(010) orthorhombic HfO₄W surface (Cmmm), 10.5 Å thin film by SevenNet-l3i5 (machine-learned potential) => surface energy 0.95 J/m²